Computed values

interstitial hydrogen in amorphous indium gallium zinc oxide (In:Ga:Zn = 1:2:1), hydroxyl form, q = +1, O bound to Ga/In at 1.85/2.08 Å, next-closest O to H 1.54 Å away
functional: r²SCAN
remark: a learned potential made the glass; this method's wavenumbers just missed their lab check
harmonic vibrational frequency of the O-H stretch: 2913 cm^-1
O–H distance: 1.003 Å
QTAIM charge of H: 0.65 e

α-cristobalite SiO2(101) with 4.9 single silanols per nm², band of the rock of SiH2 bonded to I and O (mixed with the twist of SiH2 bonded to I and O; skeletal bend at SiH2 bonded to I and O; one mode per cell) at the reacting site after the step O-H* + SiH2I2 → O-SiH2I* + HI, 1.6 nm² cell
functional: rev-vdW-DF2
remark: such values missed their lab check in r2SCAN+rVV10; the product may have lower forms
harmonic wavenumber: 558 cm^-1

N-doped Σ13 (431)[-111] symmetric tilt grain boundary of bcc Mo, solute in interstitial positions, 0.99 per nm² of boundary area
functional: PBEsol + Landauer transport
remark: the same calculation in r2SCAN missed its lab check on pure metals' clean boundaries; may not be converged
excess specific resistance relative to the clean boundary: 0.017 fΩ m²
area-specific resistance: 0.788 fΩ m²
electron reflection coefficient R (mean): 49.2 %
G/A (Landauer): 0.6240 ×10¹⁵ S/m²

Y interstitial in carbon-doped oxide (SiCOH) with CH3:Si = 2:3, charge state q = +1, arithmetic mean over cells
functional: HSE06 on r2SCAN geometries
remark: not checked against measurements; the glass is a bond-switching model; charge or spin leaves the guest in some cells; a lower path may be missing; an electronic state is unsure; a saddle is unconfirmed
effective migration barrier over 10 Å, measured from the lowest site: 4.64 eV

the gas-phase reaction Ru(C2H5)Cp(CO) + Si(OH)(NH2)3 → RuH(OSi(NH2)3)(C2H5)Cp(CO), second reactant: a molecular model of a silanol on nitride; surface modeled: silicon nitride
functional: ωB97X-D3(BJ)
remark: a species has a lower, rearranged form
Ru Hirshfeld charge (product): 0.45 e

O–P bond cleavage in adsorbed PO, leaving O* and P*, on NiSi2(111) with Si termination
functional: harmonic transition-state theory on optB88-vdW//rev-vdW-DF2
remark: the same calculation in rev-vdW-DF2 missed its lab check on barriers
log10 kf(200 °C) in s⁻¹: 5.6
log10 kf(300 °C) in s⁻¹: 7.0
log10 kf(400 °C) in s⁻¹: 7.9
log10 of the backward rate constant in site⁻¹ s⁻¹ at 300 °C and unit coverages: 6.8

first transition state in the aqueous cleavage of the B-O bond of [B(OH)3-OH]⁻ by H2O2 (keeping its O-O bond), 3 further explicit waters, etchant at 1 mol/L, dissociative path; at this point: B-O breaks and H transfer
functional: B3LYP-D4/C-PCM
B–O distance to the leaving group: 2.014 Å
magnitude of the imaginary vibrational frequency: 234 cm^-1

bond cleavage in gaseous CoH2F⁻ yielding CoHF⁻ and a neutral H atom
functional: ωB97M-V//ωB97X-D3(BJ)
remark: not checked against measurements; a structure keeps a stray imaginary mode
energy of dissociation at 0 K: 2.19 eV

ReAl12 in #204, r2SCAN lattice parameters and atomic positions
functional: r2SCAN + Boltzmann transport with a constant mean free path
remark: this method missed its lab check
apparent charge-carrier density from the modulus of the mean Hall constant at 295 K: 0.675 ×10²² cm⁻³
Hall mobility at 295 K divided by the mean free path in nm: 3.95 cm2/V·s

bare Rh(111) slab, surface Rh atom (bonded to H and 9 Rh; level with the adsorbate-free surface's top heavy atom; one of 2 alike) beside reacted SiH2I2 (split into SiH (on Rh), H (on Rh) and 2 × I (on Rh)), surface coverage 1.01 nm⁻²
functional: PBEsol ΔSCF on r2SCAN+rVV10 geometries
remark: its lab check passed, but had no case like this; other products may be lower
Fermi-referenced Rh 3d5/2 XPS binding energy calibrated to a single measured peak: 306.73 eV
Rh 3d5/2 core-level shift with respect to the substrate line: -0.49 eV

amorphous indium gallium zinc oxide with an atomic ratio of In:Ga:Zn = 2:1:2, In atom (bonded to 6 O; 3.63 Å from the defect) at interstitial H (charge -1; as H on metal; nearest metals Ga at 1.6 Å, Ga at 2.1 Å, Zn at 2.9 Å, Ga at 3.2 Å and Ga at 3.2 Å)
functional: HSE06 on r2SCAN geometries
remark: such values missed their lab check, which had only other elements; a learned potential made the glass; usually not the lowest form at this charge
¹¹⁵In quadrupolar coupling constant C_Q: -115 MHz

N on O's site in amorphous Ga2O3, at an O site originally bonded to Ga at 1.86 Å, Ga at 1.90 Å, Ga at 1.92 Å
functional: r²SCAN
remark: a learned potential made the glass; not checked against measurements, and a related check on crystals missed; the RPA puts such levels lower in energy; one site in one model
(+1/-1) transition level below the conduction band: 1.21 eV

hexagonal La2O3 in P-3m1, Rh on La's site
functional: r2SCAN with HSE06 band edges
ZPL energy for hole capture by the -2 charge state: 2.91 eV
Franck–Condon relaxation energy on hole trapping by the -2 charge state: 0.93 eV
mean phonon energy ħω for hole capture at q = -2: 55 meV
lower limit of the Huang-Rhys parameter for hole capture at q = -2: 16.7
classical barrier for nonradiative hole capture in charge state -2: 1.06 eV
free-to-bound emission linewidth at 300 K (hole capture in charge state -2): 0.60 eV

amorphous HfO2 film surface with an areal OH density of 6.7/nm², MoOCl4 adsorbed, supercell area of 1.19 nm²
functional: optB88-vdW//r2SCAN+rVV10
remark: not checked against measurements; includes a rearrangement of the surface; one patch of a glass that a learned potential made
energy change on adsorption of the intact molecule (negative if bound): -1.97 eV

hydroxylated α-Al2O3(0001), with 15.3 bridging OH per nm², band of the symmetric Si-H stretch of SiH3 bonded to O (one mode per cell) at the reacting site after the step O-H* + SiH3(NSi2H6) → O-SiH3* + disilazane, 1.4 nm² cell
functional: r2SCAN+rVV10
remark: such values missed their lab check in r2SCAN+rVV10; the product may have lower forms
harmonic wavenumber: 2203 cm^-1
band position with Morse anharmonic correction: 2124 cm^-1
ω_harm (D in place of H): 1574 cm^-1

a-InZnO (In:Zn = 1:3), H atom (neighbours In at 2.00 Å (which has 5 O), In at 2.09 Å (4 O); nearest O at 2.56 and 2.57 Å) at interstitial H (charge -1; as H on metal; nearest metals In at 2.0 Å, In at 2.1 Å, Zn at 2.4 Å, Zn at 2.6 Å and Zn at 2.7 Å)
functional: HSE06 on r2SCAN geometries
remark: such values missed their lab check, which had only other elements; a learned potential made the glass; usually not the lowest form at this charge
²H quadrupolar coupling constant (C_Q): 0.042 MHz
asymmetry parameter η of the electric field gradient tensor: 0.12